Computed values

A surface Hf atom (bonded to 6 O, and to N of the adsorbate; 0.9 Å below the adsorbate-free surface's top heavy atom) beside the adsorbed product of the step O-H* + O-Hf(NMe2)3* → (O)2Hf(NMe2)2* + HNMe2 (earlier: Hf(NMe2)4 binds at O-H and loses NMe2 as HNMe2) on surface-hydroxylated m-HfO2(001) (7.6 OH_br/nm²) (coverage 0.95 × 10¹⁴ cm⁻²) was studied in r2SCAN on r2SCAN+rVV10 geometries (remark: the product may have lower forms), where its atoms-in-molecules (AIM) charge on Hf in the ground state equals 2.63 e and its Bader atomic charge q(Hf) in the core-hole final state, hole charge counted equals 2.75 e.